full-Heusler Fe2TiGe (space group Fm-3m), temperature: 600, doping: 21 by r2SCAN meta-GGA → Fermi surface complexity factor at an electron concentration of 10²¹ cm⁻³ and 600 K 4.9, n-type PF_best/PF_worst at 600 K and the optimal doping for the best axis 1.0, Nv*K* (p = 10²¹ cm⁻³, T = 600 K) 1.9, p-type power factor anisotropy at 600 K (best-axis peak over worst-axis value at the same doping) 1.0
3R-AlCuO2, temperature: 600, doping: 21 by r2SCAN meta-GGA → Fermi surface complexity factor at an electron concentration of 10²¹ cm⁻³ and 600 K 1.5, n-type PF_best/PF_worst at 600 K and the optimal doping for the best axis 4.6, Nv*K* (p = 10²¹ cm⁻³, T = 600 K) 8.0, p-type power factor anisotropy at 600 K (best-axis peak over worst-axis value at the same doping) 5.7